Computed values

Q: What does ωB97M-V/SMD//B3LYP-D4 give for the aqueous oxidation of the Si-Sb bond of Si(OH)3-SbH2 (a cluster model of antimony-doped silicon) by HO2⁻ (3 further explicit waters, etchant at 1 mol/L, multistep oxidation) (remark: this method missed its lab check)?
A: The electronic energy change on forming the reactant complex from the isolated reactants is -80.1 kJ mol⁻¹, the electronic energy of the Si–O bond-forming first transition state with respect to the separated reactants is -51.8 kJ mol⁻¹, the E<sub>elec</sub> rel. to isolated reactants (INT, adduct) is -75.4 kJ mol⁻¹, the ΔE<sub>el</sub> of the second saddle point vs. separated reactants, Sb-O forms, Si-Sb breaks, O-O breaks and H transfer is -65.0 kJ mol⁻¹ and the ΔE<sub>elec</sub> of the product complex vs. separated reactants is -500.1 kJ mol⁻¹.

Q: What does ωB97M-V/SMD//B3LYP-D4 give for water-induced W–N bond breaking at an oxidized tungsten nitride surface under aqueous conditions (cluster model: WO<sub>2</sub>(OH)-NHWO<sub>2</sub>OH) (neat H₂O, hydrolytic route, 3 added explicit H₂O) (remark: this method missed its lab check; includes the metal's uptake of water; the metal may hold too few waters; forms with a further bridge, which can be much lower, were left out)?
A: The electronic energy change on forming the reactant complex from the isolated reactants is -130.3 kJ mol⁻¹, the electronic energy change from isolated reactants to the transition state for tungsten–nitrogen bond cleavage is -97.3 kJ mol⁻¹ and the ΔE<sub>elec</sub> of the product complex vs. separated reactants is -175.7 kJ mol⁻¹.

Task: estimate the ωB97M-V/SMD//B3LYP-D4 result for the rupture of the Zr–N bond of ZrF<sub>3</sub>-NH<sub>2</sub> (a molecular model of the oxidised surface of zirconium nitride) by the HF<sub>2</sub>⁻ anion in water (3 added explicit waters, c(etchant) = 1 mol/L, via initial addition of the new group to the metal) (remark: this method missed its lab check; includes the metal's uptake of water; the metal may hold too few waters).
Answer: electronic energy change on forming the reactant complex from the isolated reactants -208.9 kJ mol⁻¹, electronic energy of TS1 (Zr–F bond formation and H transfer) relative to the separated reactants -192.4 kJ mol⁻¹, electronic energy of the 1st intermediate (target bond intact, non-water ligand added to the metal) minus the sum of the electronic energies of the isolated reactants -240.3 kJ mol⁻¹, electronic energy of TS2 (Zr–F bond formation) relative to separated reactants -225.2 kJ mol⁻¹, IM2 electronic energy vs. isolated reactants (non-water ligand added to metal, target bond unbroken) -283.7 kJ mol⁻¹ and relative electronic energy of TS3 (Zr-N scission, separated reactants set to zero) -243.8 kJ mol⁻¹

Q: What does ωB97M-V/SMD//B3LYP-D4 give for the cleavage of the Si(OH)<sub>2</sub>-O Si-O bond in ring Si(OH)<sub>2</sub>O(SiH<sub>2</sub>O)<sub>2</sub> (strained-SiO<sub>2</sub> cluster model) by H<sub>3</sub>PO<sub>4</sub> in the presence of H<sub>3</sub>O⁺, in water (1 M pre-complexed etchant, +3 explicit H2O, associative route) (remark: this method missed its lab check)?
A: The electronic energy change on forming the reactant complex from the isolated reactants is -45.3 kJ mol⁻¹, the electronic energy of the Si–O bond-forming first transition state with respect to the separated reactants is -15.8 kJ mol⁻¹, the electronic energy ΔE of the first intermediate (an adduct) with the separated reactants as zero is -27.5 kJ mol⁻¹, the second-step (2 H transfers) transition-state electronic energy relative to the reactants at infinite separation is -2.7 kJ mol⁻¹, the electronic energy ΔE of intermediate 2 (adduct) referenced to the free reactants is -25.8 kJ mol⁻¹ and the ΔE<sub>el</sub> of TS3 relative to the separated reactants, Si-O cleavage and 2 H transfers is 5.5 kJ mol⁻¹.

Task: estimate the ωB97M-V/SMD//B3LYP-D4 result for the aqueous-phase hydrolysis of the In-N linkage by water in the In(NH<sub>2</sub>)<sub>2</sub>(NH<sub>3</sub>)-NHIn(NH<sub>2</sub>)<sub>2</sub>(NH<sub>3</sub>) cluster representing InN (neat H₂O, hydrolytic route, 3 added explicit H₂O) (remark: this method missed its lab check; includes the metal's uptake of water; the metal may hold too few waters; forms with a further bridge, which can be much lower, were left out).
Answer: electronic energy change on forming the reactant complex from the isolated reactants -257.3 kJ mol⁻¹, electronic energy change from isolated reactants to the transition state for indium–nitrogen bond cleavage -214.9 kJ mol⁻¹ and ΔE<sub>elec</sub> of the product complex vs. separated reactants -232.0 kJ mol⁻¹

Q: What does ωB97M-V/SMD//B3LYP-D4 give for the HF-promoted aqueous-phase hydrolysis of the Si-O linkage in the Si(OSiH<sub>3</sub>)<sub>3</sub>-OH cluster representing SiO<sub>2</sub> (with 3 extra explicit water molecules and 1 M etchant, via an associative route) (remark: this method missed its lab check)?
A: The electronic energy change on forming the reactant complex from the isolated reactants is -40.7 kJ mol⁻¹, the electronic energy of TS1 (Si–O bond formation and 3 H transfers) relative to the separated reactants is 18.5 kJ mol⁻¹, the E<sub>elec</sub> rel. to isolated reactants (INT, adduct) is -12.6 kJ mol⁻¹, the E<sub>el</sub>(TS2, Si–O cleavage) − E<sub>el</sub>(separated reactants) is -9.3 kJ mol⁻¹ and the ΔE<sub>elec</sub> of the product complex vs. separated reactants is -39.6 kJ mol⁻¹.

Task: estimate the ωB97M-V/SMD//B3LYP-D4 result for the aqueous cleavage of the Zn-O bond of Zn(OH)(H2O)2-OSn(OH)3 (a cluster model of an oxide of In, Ga, Zn or Sn, such as IGZO or ITO) by HF with H3O⁺ (microsolvated by 3 additional H2O, c(preassociated etchant) = 1 mol/L, entering ligand first adds to the metal center) (remark: this method missed its lab check; includes the metal's uptake of water; the metal may hold too few waters; forms with a further bridge, which can be much lower, were left out).
Answer: electronic energy change on forming the reactant complex from the isolated reactants -240.6 kJ mol⁻¹, electronic energy of the Zn–F bond-forming first transition state with respect to the separated reactants -226.9 kJ mol⁻¹ and electronic energy of the 1st intermediate (target bond intact, non-water ligand added to the metal) minus the sum of the electronic energies of the isolated reactants -245.1 kJ mol⁻¹

Q: What does ωB97M-V/SMD//B3LYP-D4 give for In-N bond breaking by HBr(aq) in InN modeled as an In(OH)<sub>2</sub>(H<sub>2</sub>O)-NH<sub>2</sub> cluster (microsolvated by 3 additional H2O, c(preassociated etchant) = 1 mol/L, entering ligand first adds to the metal center) (remark: this method missed its lab check; includes the metal's uptake of water; the metal may hold too few waters)?
A: The electronic energy change on forming the reactant complex from the isolated reactants is -130.5 kJ mol⁻¹, the electronic energy, with respect to the isolated reactants, of the intermediate with the bond unbroken and a new group other than H2O bound to the metal centre is -144.9 kJ mol⁻¹ and the ΔE<sub>elec</sub> of the product complex vs. separated reactants is -127.0 kJ mol⁻¹.

Q: What does ωB97M-V/SMD//B3LYP-D4 give for B–O bond scission by F⁻(aq) in the B(OH)<sub>2</sub>–OSi(OH)<sub>3</sub> cluster model of borosilicate glass (with 4 extra explicit water molecules and 1 M etchant, via an associative route) (remark: this method missed its lab check)?
A: The electronic energy change on forming the reactant complex from the isolated reactants is -67.7 kJ mol⁻¹, the electronic energy of the B–F bond-forming first transition state with respect to the separated reactants is -48.9 kJ mol⁻¹, the E<sub>elec</sub> rel. to isolated reactants (INT, adduct) is -83.4 kJ mol⁻¹, the E<sub>el</sub>(TS2, B–O cleavage) − E<sub>el</sub>(separated reactants) is -15.2 kJ mol⁻¹ and the ΔE<sub>elec</sub> of the product complex vs. separated reactants is -71.9 kJ mol⁻¹.

Task: estimate the ωB97M-V/SMD//B3LYP-D4 result for the cleavage of the Ge-H bond of Ge(GeH<sub>3</sub>)<sub>3</sub>-H (a cluster model of germanium) by HF<sub>2</sub>⁻ with NH<sub>4</sub>⁺ in aqueous solution (1 M pre-complexed etchant, +3 explicit H2O, direct reaction, no adduct formed) (remark: this method missed its lab check).
Answer: electronic energy change on forming the reactant complex from the isolated reactants -36.5 kJ mol⁻¹, electronic energy of the transition state relative to the separated reactants (Ge-F forms, Ge-H breaks and H transfer) 83.0 kJ/mol and ΔE<sub>elec</sub> of the product complex vs. separated reactants -18.0 kJ mol⁻¹

Q: What does ωB97M-V/SMD//B3LYP-D4 give for the aqueous cleavage of the Ge-Ge bond of Ge(GeH3)3-GeH3 (a cluster model of germanium) by NH2O⁻ (3 further explicit waters, etchant at 1 mol/L, direct path with no adduct) (remark: this method missed its lab check)?
A: The electronic energy change on forming the reactant complex from the isolated reactants is -32.5 kJ mol⁻¹, the electronic energy of the intermediate (bond cleaved, new group on the center) relative to the separated reactants is 28.4 kJ mol⁻¹, the ΔE(TS2, H transfer) relative to separated reactants is 86.1 kJ mol⁻¹ and the ΔE<sub>elec</sub> of the product complex vs. separated reactants is 6.4 kJ mol⁻¹.

Q: What does ωB97M-V/SMD//B3LYP-D4 give for the aqueous cleavage of the Si-H bond of Si-H on the dimer of a nine-atom cage cut from Si(100) and capped with H (a cluster model of silicon) by NH2O⁻ (3 further explicit waters, etchant at 1 mol/L, associative path) (remark: this method missed its lab check)?
A: The electronic energy change on forming the reactant complex from the isolated reactants is -30.6 kJ mol⁻¹, the electronic energy of the Si–O bond-forming first transition state with respect to the separated reactants is -38.3 kJ mol⁻¹, the E<sub>elec</sub> rel. to isolated reactants (INT, adduct) is -57.9 kJ mol⁻¹, the electronic energy of TS2 (Si–H bond cleavage and H transfer) relative to separated reactants is 38.0 kJ mol⁻¹ and the ΔE<sub>elec</sub> of the product complex vs. separated reactants is -89.3 kJ mol⁻¹.

Task: estimate the ωB97M-V/SMD//B3LYP-D4 result for the aqueous cleavage of the Si-H bond of SiH(NH2)2-H (a cluster model of hydrogen-rich nitride or polysilazane) by HF (with 3 extra explicit water molecules and 1 M etchant, via an associative route) (remark: this method missed its lab check).
Answer: electronic energy change on forming the reactant complex from the isolated reactants -46.0 kJ mol⁻¹, electronic energy of the Si–F bond-forming first transition state with respect to the separated reactants -41.4 kJ mol⁻¹, electronic energy ΔE of the first intermediate (an adduct) with the separated reactants as zero -111.5 kJ mol⁻¹, electronic energy of the second transition state relative to the separated reactants (Si-O forms and 2 H transfers) -51.3 kJ/mol, electronic energy ΔE of intermediate 2 (adduct) referenced to the free reactants -141.1 kJ mol⁻¹ and electronic energy of the third transition state relative to the separated reactants (Si-H breaks and H transfer) -43.7 kJ/mol

Task: estimate the ωB97M-V/SMD//B3LYP-D4 result for the tin-oxo resist model compound Sn(CH<sub>3</sub>)<sub>2</sub>(OH)-OSn(OH)<sub>2</sub>CH<sub>3</sub> undergoing Sn–O cleavage by HCl in aqueous medium (microsolvated by 3 additional H2O, c(preassociated etchant) = 1 mol/L, entering ligand first adds to the metal center) (remark: this method missed its lab check; includes the metal's uptake of water; the metal may hold too few waters; forms with a further bridge, which can be much lower, were left out).
Answer: electronic energy change on forming the reactant complex from the isolated reactants -117.4 kJ mol⁻¹, electronic energy, with respect to the isolated reactants, of the intermediate with the bond unbroken and a new group other than H2O bound to the metal centre -129.0 kJ mol⁻¹ and ΔE<sub>elec</sub> of the product complex vs. separated reactants -109.5 kJ mol⁻¹

Task: estimate the ωB97M-V/SMD//B3LYP-D4 result for the aqueous reaction between the NH<sub>2</sub>O⁻ anion and Si(SiH<sub>3</sub>)(OH)<sub>2</sub>-H (a cluster analogue of silicon) that breaks the Si–H bond (with 3 extra explicit water molecules and 1 M etchant, via an associative route) (remark: this method missed its lab check).
Answer: electronic energy change on forming the reactant complex from the isolated reactants -88.7 kJ mol⁻¹, electronic energy of TS1 (Si–O bond formation and H transfer) relative to the separated reactants -48.7 kJ mol⁻¹, electronic energy ΔE of the first intermediate (an adduct) with the separated reactants as zero -85.4 kJ mol⁻¹, E<sub>el</sub>(TS2, Si–H cleavage) − E<sub>el</sub>(separated reactants) -18.0 kJ mol⁻¹, E<sub>el</sub>(INT2, bond cleaved, new group on the center) − E<sub>el</sub>(separated reactants) -45.6 kJ mol⁻¹ and electronic energy of TS3 (H transfer) relative to the separated reactants -35.9 kJ mol⁻¹

Task: estimate the ωB97M-V/SMD//B3LYP-D4 result for H<sub>2</sub>PO<sub>4</sub>⁻-mediated Si–N bond breaking in the Si(NH<sub>2</sub>)(OH)<sub>2</sub>-N(SiH<sub>3</sub>)<sub>2</sub> cluster model of silicon nitride in water (with 3 extra explicit water molecules and 1 M etchant, via an associative route) (remark: this method missed its lab check).
Answer: electronic energy change on forming the reactant complex from the isolated reactants -61.8 kJ mol⁻¹, electronic energy of the Si–O bond-forming first transition state with respect to the separated reactants -43.0 kJ mol⁻¹, electronic energy ΔE of the first intermediate (an adduct) with the separated reactants as zero -95.4 kJ mol⁻¹, ΔE(TS2, H transfer) relative to separated reactants -53.0 kJ mol⁻¹, electronic energy ΔE of intermediate 2 (adduct) referenced to the free reactants -64.1 kJ mol⁻¹ and relative electronic energy of TS3 (Si-N scission, separated reactants set to zero) -53.8 kJ mol⁻¹

Q: What does ωB97M-V/SMD//B3LYP-D4 give for aqueous Al-N scission with HF<sub>2</sub>⁻ as the etching species (Al(NH<sub>2</sub>)<sub>2</sub>(NH<sub>3</sub>)-NHAl(NH<sub>2</sub>)<sub>2</sub>(NH<sub>3</sub>) cluster for AlN) (3 added explicit waters, c(etchant) = 1 mol/L, via initial addition of the new group to the metal) (remark: this method missed its lab check; includes the metal's uptake of water; the metal may hold too few waters; forms with a further bridge, which can be much lower, were left out)?
A: The electronic energy change on forming the reactant complex from the isolated reactants is -315.7 kJ mol⁻¹, the electronic energy of the Al–F bond-forming first transition state with respect to the separated reactants is -289.3 kJ mol⁻¹, the electronic energy, with respect to the isolated reactants, of the intermediate with the bond unbroken and a new group other than H2O bound to the metal centre is -322.5 kJ mol⁻¹, the E<sub>el</sub>(TS2, Al–N cleavage) − E<sub>el</sub>(separated reactants) is -276.0 kJ mol⁻¹ and the ΔE<sub>elec</sub> of the product complex vs. separated reactants is -339.0 kJ mol⁻¹.

Task: estimate the ωB97M-V/SMD//B3LYP-D4 result for the aqueous oxidation of the Si-H bond of SiH2(SiH3)-H (a cluster model of silicon) by peracetic acid with HF (3 further explicit waters, etchant at 1 mol/L, its parts already together, one-step oxidation) (remark: this method missed its lab check).
Answer: electronic energy change on forming the reactant complex from the isolated reactants -16.6 kJ mol⁻¹, electronic energy of the transition state relative to the separated reactants (Si-O forms, H-O forms, Si-H breaks, O-O breaks and H transfer) 92.8 kJ/mol and ΔE<sub>elec</sub> of the product complex vs. separated reactants -444.2 kJ mol⁻¹

Q: What does ωB97M-V/SMD//B3LYP-D4 give for the aqueous cleavage of the Si-Si bond of SiF-Si at a corner of a ten-atom cage cut from silicon and capped with H, as on a (111) face (a cluster model of silicon) by acid hydrolysis with H3O⁺ (3 further explicit waters, etchant at 1 mol/L, associative path) (remark: this method missed its lab check; a structure keeps a stray imaginary mode; probably too high, as the hydronium must stay beside the bond)?
A: The electronic energy change on forming the reactant complex from the isolated reactants is -24.5 kJ mol⁻¹.

Q: What does ωB97M-V/SMD//B3LYP-D4 give for H<sub>2</sub>SO<sub>5</sub> oxidation of the Ge–Ge linkage of Ge(GeH<sub>3</sub>)(OH)<sub>2</sub>-GeH<sub>3</sub> (a molecular model of germanium) in water (stepwise oxidation mechanism, with 3 additional explicit waters, etchant as a preformed complex at 1 M) (remark: this method missed its lab check)?
A: The electronic energy change on forming the reactant complex from the isolated reactants is -61.7 kJ mol⁻¹, the E<sub>elec</sub> rel. to isolated reactants (INT, adduct) is -23.1 kJ mol⁻¹ and the ΔE<sub>elec</sub> of the product complex vs. separated reactants is -452.6 kJ mol⁻¹.

Task: estimate the ωB97M-V/SMD//B3LYP-D4 result for Nb-N bond breaking at the oxidized surface of niobium nitride (modeled by the cluster NbO(OH)2-NHNbO(OH)2) by an aqueous F⁻ etchant (3 further explicit waters, etchant at 1 mol/L, a path on which the metal first binds the new group) (remark: this method missed its lab check; includes the metal's uptake of water; the metal may hold too few waters; forms with a further bridge, which can be much lower, were left out).
Answer: electronic energy change on forming the reactant complex from the isolated reactants -172.7 kJ mol⁻¹ and E<sub>el</sub>(TS2, Nb–N cleavage) − E<sub>el</sub>(separated reactants) -155.5 kJ mol⁻¹

Q: What does ωB97M-V/SMD//B3LYP-D4 give for the aqueous oxidation of the Si-Si bond of SiH(OSiH3)(SiH3)-SiH3 (a cluster model of silicon's native oxide) by peracetic acid with HF (stepwise oxidation mechanism, with 3 additional explicit waters, etchant as a preformed complex at 1 M) (remark: this method missed its lab check)?
A: The electronic energy change on forming the reactant complex from the isolated reactants is -24.7 kJ mol⁻¹, the electronic energy of TS1 (Si–O bond formation and 3 H transfers) relative to the separated reactants is 25.6 kJ mol⁻¹, the E<sub>elec</sub> rel. to isolated reactants (INT, adduct) is 12.5 kJ mol⁻¹, the TS2 electronic energy relative to separated reactants (Si-O forms, Si-Si breaks, O-O breaks, H transfer) is 31.2 kJ mol⁻¹ and the ΔE<sub>elec</sub> of the product complex vs. separated reactants is -573.9 kJ mol⁻¹.

Task: estimate the ωB97M-V/SMD//B3LYP-D4 result for the reaction of the F⁻ anion with the silicon nitride model compound SiF3-NHSi(OH)3 to break the Si–N bond under aqueous conditions (3 further explicit waters, etchant at 1 mol/L, associative path) (remark: this method missed its lab check).
Answer: electronic energy change on forming the reactant complex from the isolated reactants -62.6 kJ mol⁻¹, electronic energy of the Si–F bond-forming first transition state with respect to the separated reactants -56.6 kJ mol⁻¹, electronic energy ΔE of the first intermediate (an adduct) with the separated reactants as zero -120.9 kJ mol⁻¹, electronic energy of TS2 (Si–O bond formation) relative to separated reactants -87.0 kJ mol⁻¹, electronic energy ΔE of intermediate 2 (adduct) referenced to the free reactants -93.2 kJ mol⁻¹ and electronic energy change from the separate reactants to transition state 3 (2 hydrogen transfers) -72.8 kJ mol⁻¹

Task: estimate the ωB97M-V/SMD//B3LYP-D4 result for NH<sub>3</sub>-assisted H<sub>2</sub>O<sub>2</sub> oxidation of the Si–H bond in SiH<sub>2</sub>(SiH<sub>3</sub>)-H in water (Si cluster model) (stepwise oxidation mechanism, with 3 additional explicit waters, etchant as a preformed complex at 1 M) (remark: this method missed its lab check).
Answer: electronic energy change on forming the reactant complex from the isolated reactants -21.9 kJ mol⁻¹, electronic energy of the Si–O bond-forming first transition state with respect to the separated reactants 2.0 kJ mol⁻¹, E<sub>elec</sub> rel. to isolated reactants (INT, adduct) -3.5 kJ mol⁻¹, TS2 electronic energy relative to separated reactants (H-O forms, Si-H breaks, O-O breaks) 57.6 kJ mol⁻¹ and ΔE<sub>elec</sub> of the product complex vs. separated reactants -445.8 kJ mol⁻¹